Relaxed structures from a DFT study of SiBr2N(CH3)2 adsorbed on Mo/Si-terminated tetragonal MoSi2(110)

They can include metastable forms and reference structures, such as a clean host or a free molecule. Learned potentials proposed many of the starting structures, and made any amorphous part.

A slab (Br2C2H6Mo28NSi57), relaxed in rev-vdW-DF2 with the first 42 atoms held:
96
Lattice="12.0174 0 0 -6.0044 10.4182 0 0 0 25" pbc="T T F"
Si 10.746 0.245 6
Mo 8.155 0.744 6
Si 5.564 1.243 6
Si 3.021 1.733 6
Mo 0.43 2.232 6
Si 9.857 2.732 6
Si 7.314 3.222 6
Mo 4.723 3.721 6
Si 2.132 4.22 6
Si -0.411 4.71 6
Mo -3.002 5.209 6
Si 6.424 5.708 6
Si 3.881 6.198 6
Mo 1.29 6.697 6
Si -1.301 7.197 6
Si -3.844 7.686 6
Mo 5.583 8.186 6
Si 2.992 8.685 6
Si 0.449 9.175 6
Mo -2.142 9.674 6
Si -4.733 10.173 6
Mo 0 0 8.274
Si 9.426 0.499 8.274
Si 6.884 0.989 8.274
Mo 4.293 1.488 8.274
Si 1.702 1.988 8.274
Si -0.841 2.477 8.274
Mo 8.585 2.977 8.274
Si 5.994 3.476 8.274
Si 3.451 3.966 8.274
Mo 0.86 4.465 8.274
Si -1.731 4.964 8.274
Si 7.744 5.454 8.274
Mo 5.153 5.953 8.274
Si 2.562 6.452 8.274
Si 0.019 6.942 8.274
Mo -2.572 7.441 8.274
Si 6.854 7.941 8.274
Si 4.312 8.431 8.274
Mo 1.721 8.93 8.274
Si -0.871 9.429 8.274
Si -3.413 9.919 8.274
Mo 0.44 2.239 10.518
Mo 4.718 3.72 10.515
Si -0.385 4.7 10.538
Mo 9.014 5.203 10.51
Si 6.4 5.71 10.533
Mo 1.288 6.681 10.533
Mo 5.581 8.181 10.514
Mo -2.144 9.654 10.533
Si 10.744 0.242 10.577
Mo 8.159 0.779 10.553
Si 5.564 1.239 10.583
Si 3.023 1.723 10.563
Si 9.871 2.734 10.555
Si 7.299 3.23 10.561
Si 2.142 4.214 10.581
Si 3.87 6.203 10.568
Si -1.297 7.199 10.575
Si -3.847 7.686 10.579
Si 2.989 8.695 10.57
Si 0.45 9.182 10.574
Si -4.732 10.165 10.567
Mo 4.281 1.481 12.719
Si -1.673 4.963 12.675
Si 7.666 5.465 12.703
Mo 5.138 5.944 12.708
Mo 1.723 8.945 12.72
Mo -6.002 10.413 12.718
Si 1.69 1.942 12.811
Si -0.816 2.421 12.817
Mo 8.616 3.079 12.793
Si 3.486 3.957 12.818
Mo 0.843 4.443 12.804
Si 2.527 6.486 12.844
Si 0.066 6.995 12.829
Mo -2.583 7.378 12.771
Si 6.817 7.946 12.828
Si 4.326 8.421 12.834
Si 9.397 0.52 12.885
Si 6.923 1.004 12.892
Si 5.946 3.47 12.858
Si -0.905 9.438 12.856
Si -3.392 9.907 12.851
Si 8.977 3.977 15.005
Br 0.591 4.394 15.39
Br -2.812 6.412 15.393
H 8.619 1.489 15.879
N 9.179 3.401 16.598
C 9.008 1.958 16.794
H 9.975 1.488 17.046
H 8.297 1.769 17.615
H -2.177 5.138 17.607
C -2.33 4.07 17.788
H -1.363 3.628 18.083
H 8.978 3.948 18.624

A slab (Br2C2H6Mo28NSi57), relaxed in rev-vdW-DF2 with the first 42 atoms held:
96
Lattice="12.0174 0 0 -6.0044 10.4182 0 0 0 25" pbc="T T F"
Si 10.746 0.245 6
Mo 8.155 0.744 6
Si 5.564 1.243 6
Si 3.021 1.733 6
Mo 0.43 2.232 6
Si 9.857 2.732 6
Si 7.314 3.222 6
Mo 4.723 3.721 6
Si 2.132 4.22 6
Si -0.411 4.71 6
Mo -3.002 5.209 6
Si 6.424 5.708 6
Si 3.881 6.198 6
Mo 1.29 6.697 6
Si -1.301 7.197 6
Si -3.844 7.686 6
Mo 5.583 8.186 6
Si 2.992 8.685 6
Si 0.449 9.175 6
Mo -2.142 9.674 6
Si -4.733 10.173 6
Mo 0 0 8.274
Si 9.426 0.499 8.274
Si 6.884 0.989 8.274
Mo 4.293 1.488 8.274
Si 1.702 1.988 8.274
Si -0.841 2.477 8.274
Mo 8.585 2.977 8.274
Si 5.994 3.476 8.274
Si 3.451 3.966 8.274
Mo 0.86 4.465 8.274
Si -1.731 4.964 8.274
Si 7.744 5.454 8.274
Mo 5.153 5.953 8.274
Si 2.562 6.452 8.274
Si 0.019 6.942 8.274
Mo -2.572 7.441 8.274
Si 6.854 7.941 8.274
Si 4.312 8.431 8.274
Mo 1.721 8.93 8.274
Si -0.871 9.429 8.274
Si -3.413 9.919 8.274
Mo 0.44 2.24 10.519
Mo 4.718 3.72 10.515
Si -0.385 4.7 10.538
Mo 9.015 5.203 10.51
Si 6.401 5.71 10.533
Mo 1.288 6.681 10.533
Mo 5.581 8.181 10.514
Mo -2.144 9.654 10.533
Si 10.744 0.242 10.577
Mo 8.159 0.779 10.553
Si 5.564 1.239 10.583
Si 3.023 1.723 10.563
Si 9.871 2.734 10.555
Si 7.299 3.231 10.561
Si 2.142 4.214 10.581
Si 3.87 6.203 10.567
Si -1.297 7.2 10.576
Si -3.847 7.686 10.579
Si 2.989 8.695 10.57
Si 0.45 9.182 10.574
Si -4.731 10.165 10.567
Mo 4.282 1.481 12.719
Si -1.672 4.963 12.675
Si 7.666 5.465 12.704
Mo 5.138 5.944 12.708
Mo 1.724 8.946 12.719
Mo -6.001 10.413 12.718
Si 1.691 1.941 12.81
Si -0.814 2.421 12.819
Mo 8.616 3.079 12.793
Si 3.488 3.957 12.818
Mo 0.845 4.444 12.805
Si 2.529 6.488 12.842
Si 0.067 6.996 12.83
Mo -2.582 7.378 12.771
Si 6.817 7.946 12.828
Si 4.326 8.422 12.834
Si 9.397 0.52 12.885
Si 6.923 1.004 12.892
Si 5.947 3.47 12.857
Si -0.904 9.437 12.857
Si -3.392 9.907 12.851
Si 8.991 3.974 15.004
Br 0.635 4.399 15.391
Br -2.805 6.407 15.395
H 8.716 1.471 15.866
N 9.251 3.39 16.586
C 9.122 1.942 16.772
H 10.108 1.494 16.989
H 8.442 1.727 17.614
H -2.129 5.134 17.598
C -2.244 4.06 17.769
H -1.254 3.645 18.027
H 9.095 3.904 18.624

A slab (Br2C2H6Mo28NSi57), relaxed in rev-vdW-DF2 with the first 42 atoms held:
96
Lattice="12.0174 0 0 -6.0044 10.4182 0 0 0 25" pbc="T T F"
Si 10.746 0.245 6
Mo 8.155 0.744 6
Si 5.564 1.243 6
Si 3.021 1.733 6
Mo 0.43 2.232 6
Si 9.857 2.732 6
Si 7.314 3.222 6
Mo 4.723 3.721 6
Si 2.132 4.22 6
Si -0.411 4.71 6
Mo -3.002 5.209 6
Si 6.424 5.708 6
Si 3.881 6.198 6
Mo 1.29 6.697 6
Si -1.301 7.197 6
Si -3.844 7.686 6
Mo 5.583 8.186 6
Si 2.992 8.685 6
Si 0.449 9.175 6
Mo -2.142 9.674 6
Si -4.733 10.173 6
Mo 0 0 8.274
Si 9.426 0.499 8.274
Si 6.884 0.989 8.274
Mo 4.293 1.488 8.274
Si 1.702 1.988 8.274
Si -0.841 2.477 8.274
Mo 8.585 2.977 8.274
Si 5.994 3.476 8.274
Si 3.451 3.966 8.274
Mo 0.86 4.465 8.274
Si -1.731 4.964 8.274
Si 7.744 5.454 8.274
Mo 5.153 5.953 8.274
Si 2.562 6.452 8.274
Si 0.019 6.942 8.274
Mo -2.572 7.441 8.274
Si 6.854 7.941 8.274
Si 4.312 8.431 8.274
Mo 1.721 8.93 8.274
Si -0.871 9.429 8.274
Si -3.413 9.919 8.274
Mo 8.161 0.732 10.523
Mo 0.435 2.23 10.514
Mo 4.721 3.708 10.533
Mo -2.998 5.225 10.522
Mo 1.298 6.708 10.536
Mo 5.58 8.188 10.528
Si 0.449 9.176 10.539
Mo -2.16 9.668 10.506
Si 10.745 0.247 10.577
Si 5.556 1.242 10.558
Si 3.015 1.735 10.578
Si 9.863 2.731 10.558
Si 7.317 3.228 10.56
Si 2.139 4.219 10.578
Si -0.407 4.705 10.564
Si 6.42 5.711 10.567
Si 3.879 6.196 10.585
Si -1.304 7.192 10.575
Si -3.852 7.685 10.574
Si 3.006 8.682 10.565
Si -4.739 10.175 10.56
Mo 0.004 0.003 12.72
Mo 8.597 2.988 12.704
Mo 0.862 4.458 12.719
Mo 5.159 5.954 12.728
Si -0.89 9.404 12.696
Si 6.924 1.06 12.754
Mo 4.336 1.434 12.769
Si 1.686 1.982 12.844
Si -0.81 2.473 12.827
Si 5.982 3.512 12.834
Si -1.745 4.93 12.804
Si 7.759 5.43 12.81
Si 0.053 6.892 12.825
Mo -2.55 7.451 12.807
Si 6.827 7.948 12.827
Mo 1.643 8.972 12.78
Si -3.418 9.94 12.799
Si 9.419 0.525 12.856
Si 3.491 3.963 12.866
Si 2.527 6.468 12.887
Si 4.326 8.434 12.868
Si 0.899 9.506 15.018
Br 5.205 0.845 15.411
Br -2.135 7.552 15.378
H 2.908 7.972 15.865
N 1.266 9.071 16.625
C 2.388 8.149 16.817
H 2.03 7.18 17.206
H 3.11 8.574 17.536
H -0.325 9.985 17.677
C 0.533 9.33 17.857
H 0.159 8.38 18.278
H 1.193 9.805 18.603

A slab (Br2C2H6Mo28NSi57), relaxed in rev-vdW-DF2 with the first 42 atoms held:
96
Lattice="12.0174 0 0 -6.0044 10.4182 0 0 0 25" pbc="T T F"
Si 10.746 0.245 6
Mo 8.155 0.744 6
Si 5.564 1.243 6
Si 3.021 1.733 6
Mo 0.43 2.232 6
Si 9.857 2.732 6
Si 7.314 3.222 6
Mo 4.723 3.721 6
Si 2.132 4.22 6
Si -0.411 4.71 6
Mo -3.002 5.209 6
Si 6.424 5.708 6
Si 3.881 6.198 6
Mo 1.29 6.697 6
Si -1.301 7.197 6
Si -3.844 7.686 6
Mo 5.583 8.186 6
Si 2.992 8.685 6
Si 0.449 9.175 6
Mo -2.142 9.674 6
Si -4.733 10.173 6
Mo 0 0 8.274
Si 9.426 0.499 8.274
Si 6.884 0.989 8.274
Mo 4.293 1.488 8.274
Si 1.702 1.988 8.274
Si -0.841 2.477 8.274
Mo 8.585 2.977 8.274
Si 5.994 3.476 8.274
Si 3.451 3.966 8.274
Mo 0.86 4.465 8.274
Si -1.731 4.964 8.274
Si 7.744 5.454 8.274
Mo 5.153 5.953 8.274
Si 2.562 6.452 8.274
Si 0.019 6.942 8.274
Mo -2.572 7.441 8.274
Si 6.854 7.941 8.274
Si 4.312 8.431 8.274
Mo 1.721 8.93 8.274
Si -0.871 9.429 8.274
Si -3.413 9.919 8.274
Mo 8.157 0.744 10.506
Si 9.841 2.735 10.546
Si 7.302 3.228 10.549
Mo 4.719 3.707 10.515
Mo -3.004 5.21 10.508
Mo 1.291 6.702 10.508
Mo 5.583 8.182 10.511
Mo -2.136 9.685 10.52
Si 10.744 0.231 10.598
Si 5.58 1.238 10.573
Si 3.039 1.726 10.553
Mo 0.43 2.232 10.619
Si 2.135 4.233 10.585
Si -0.412 4.725 10.592
Si 6.425 5.708 10.554
Si 3.875 6.197 10.555
Si -1.298 7.194 10.557
Si -3.847 7.685 10.561
Si 2.999 8.684 10.562
Si 0.449 9.174 10.555
Si -4.74 10.158 10.593
Mo 8.547 2.997 12.696
Mo 5.149 5.939 12.696
Mo -2.57 7.447 12.705
Mo 1.714 8.932 12.704
Si 9.37 0.5 12.821
Si 6.931 0.993 12.81
Mo 4.334 1.476 12.792
Si 1.846 1.963 12.807
Si -0.996 2.529 12.834
Si 5.98 3.505 12.799
Si 3.49 4.006 12.817
Mo 0.88 4.538 12.776
Si -1.777 4.99 12.833
Si 7.752 5.46 12.807
Si 2.553 6.478 12.81
Si 0.036 6.956 12.806
Si 6.835 7.92 12.813
Si 4.319 8.403 12.813
Si -0.881 9.389 12.798
Si -3.383 9.874 12.809
Mo 5.991 10.333 12.811
Si 0.411 2.096 14.549
N 0.052 0.504 15.282
Br 4.36 1.563 15.383
H 9.997 0.943 15.489
H -3.908 10.389 15.538
Br 0.793 4.152 15.679
C 10.781 0.359 15.993
H -5.097 9.129 16.009
H 4.477 9.717 16
C -4.882 10.209 16.012
H 10.874 0.71 17.035
H 1.177 0.141 17.058

A slab (Br2C2H6Mo28NSi57), relaxed in rev-vdW-DF2 with the first 42 atoms held:
96
Lattice="12.0174 0 0 -6.0044 10.4182 0 0 0 25" pbc="T T F"
Si 10.746 0.245 6
Mo 8.155 0.744 6
Si 5.564 1.243 6
Si 3.021 1.733 6
Mo 0.43 2.232 6
Si 9.857 2.732 6
Si 7.314 3.222 6
Mo 4.723 3.721 6
Si 2.132 4.22 6
Si -0.411 4.71 6
Mo -3.002 5.209 6
Si 6.424 5.708 6
Si 3.881 6.198 6
Mo 1.29 6.697 6
Si -1.301 7.197 6
Si -3.844 7.686 6
Mo 5.583 8.186 6
Si 2.992 8.685 6
Si 0.449 9.175 6
Mo -2.142 9.674 6
Si -4.733 10.173 6
Mo 0 0 8.274
Si 9.426 0.499 8.274
Si 6.884 0.989 8.274
Mo 4.293 1.488 8.274
Si 1.702 1.988 8.274
Si -0.841 2.477 8.274
Mo 8.585 2.977 8.274
Si 5.994 3.476 8.274
Si 3.451 3.966 8.274
Mo 0.86 4.465 8.274
Si -1.731 4.964 8.274
Si 7.744 5.454 8.274
Mo 5.153 5.953 8.274
Si 2.562 6.452 8.274
Si 0.019 6.942 8.274
Mo -2.572 7.441 8.274
Si 6.854 7.941 8.274
Si 4.312 8.431 8.274
Mo 1.721 8.93 8.274
Si -0.871 9.429 8.274
Si -3.413 9.919 8.274
Mo 8.157 0.746 10.519
Mo 0.421 2.233 10.512
Mo 4.72 3.699 10.544
Mo -3 5.226 10.531
Mo 1.293 6.7 10.515
Mo 5.584 8.194 10.532
Si 0.47 9.172 10.538
Mo -2.141 9.672 10.506
Si -4.754 10.182 10.531
Si 10.735 0.252 10.574
Si 5.575 1.238 10.568
Si 3.012 1.732 10.562
Si 9.853 2.739 10.569
Si 7.311 3.226 10.581
Si 2.135 4.221 10.577
Si -0.413 4.715 10.568
Si 6.422 5.702 10.576
Si 3.884 6.192 10.576
Si -1.296 7.195 10.579
Si -3.847 7.682 10.578
Si 3.002 8.683 10.573
Mo 0.016 0.025 12.737
Mo 8.585 2.987 12.725
Mo 0.857 4.468 12.721
Mo 5.15 5.939 12.73
Mo 1.733 8.94 12.714
Si -0.801 9.435 12.722
Si -3.467 9.908 12.675
Si 9.397 0.511 12.841
Mo 4.248 1.394 12.774
Si 1.677 2.03 12.794
Si -0.828 2.491 12.82
Si -1.755 4.966 12.843
Si 7.78 5.451 12.843
Si 2.539 6.46 12.837
Si 0.064 6.941 12.822
Mo -2.552 7.49 12.776
Si 6.81 7.92 12.833
Si 6.92 0.991 12.855
Si 5.944 3.455 12.882
Si 3.488 3.941 12.88
Si 4.355 8.424 12.858
H 0.448 0.364 14.846
Si 3.791 0.585 15.098
Br -2.248 8.386 15.36
H -4.703 9.403 15.67
C 1.079 0.052 15.769
N 2.255 0.844 15.926
H 1.292 2.746 15.91
C 2.015 2.164 16.514
H 0.382 0.202 16.611
H 2.951 2.737 16.57
Br 5.365 0.968 16.726
H 1.614 2.061 17.537

A slab (Br2C2H6Mo28NSi57), relaxed in rev-vdW-DF2 with the first 42 atoms held:
96
Lattice="12.0174 0 0 -6.0044 10.4182 0 0 0 25" pbc="T T F"
Si 10.746 0.245 6
Mo 8.155 0.744 6
Si 5.564 1.243 6
Si 3.021 1.733 6
Mo 0.43 2.232 6
Si 9.857 2.732 6
Si 7.314 3.222 6
Mo 4.723 3.721 6
Si 2.132 4.22 6
Si -0.411 4.71 6
Mo -3.002 5.209 6
Si 6.424 5.708 6
Si 3.881 6.198 6
Mo 1.29 6.697 6
Si -1.301 7.197 6
Si -3.844 7.686 6
Mo 5.583 8.186 6
Si 2.992 8.685 6
Si 0.449 9.175 6
Mo -2.142 9.674 6
Si -4.733 10.173 6
Mo 0 0 8.274
Si 9.426 0.499 8.274
Si 6.884 0.989 8.274
Mo 4.293 1.488 8.274
Si 1.702 1.988 8.274
Si -0.841 2.477 8.274
Mo 8.585 2.977 8.274
Si 5.994 3.476 8.274
Si 3.451 3.966 8.274
Mo 0.86 4.465 8.274
Si -1.731 4.964 8.274
Si 7.744 5.454 8.274
Mo 5.153 5.953 8.274
Si 2.562 6.452 8.274
Si 0.019 6.942 8.274
Mo -2.572 7.441 8.274
Si 6.854 7.941 8.274
Si 4.312 8.431 8.274
Mo 1.721 8.93 8.274
Si -0.871 9.429 8.274
Si -3.413 9.919 8.274
Mo 0.44 2.239 10.519
Mo 4.718 3.72 10.515
Si -0.386 4.7 10.538
Mo 9.015 5.203 10.51
Si 6.401 5.71 10.533
Mo 1.288 6.681 10.533
Mo 5.581 8.181 10.514
Mo -2.144 9.654 10.533
Si 10.745 0.242 10.577
Mo 8.16 0.779 10.553
Si 5.564 1.239 10.583
Si 3.023 1.723 10.562
Si 9.871 2.733 10.556
Si 7.3 3.23 10.561
Si 2.142 4.214 10.581
Si 3.871 6.203 10.567
Si -1.297 7.199 10.575
Si -3.847 7.686 10.579
Si 2.989 8.695 10.57
Si 0.45 9.182 10.574
Si -4.731 10.165 10.567
Mo 4.282 1.481 12.719
Si -1.672 4.963 12.676
Si 7.666 5.464 12.704
Mo 5.138 5.944 12.708
Mo 1.724 8.945 12.719
Mo -6.001 10.412 12.718
Si 1.691 1.941 12.81
Si -0.814 2.421 12.82
Mo 8.616 3.079 12.793
Si 3.489 3.956 12.818
Mo 0.845 4.443 12.805
Si 2.529 6.488 12.841
Si 0.067 6.995 12.83
Mo -2.582 7.378 12.771
Si 6.818 7.946 12.828
Si 4.326 8.422 12.834
Si 9.397 0.52 12.885
Si 6.923 1.003 12.892
Si 5.947 3.47 12.857
Si -0.904 9.437 12.856
Si -3.392 9.906 12.85
Si 8.994 3.971 15.004
Br 0.652 4.404 15.392
Br -2.803 6.404 15.395
H 8.723 1.469 15.871
N 9.271 3.387 16.584
C 9.143 1.939 16.771
H 10.132 1.49 16.972
H 8.477 1.725 17.623
H -2.086 5.13 17.585
C -2.209 4.056 17.761
H -1.221 3.635 18.013
H 9.135 3.909 18.622
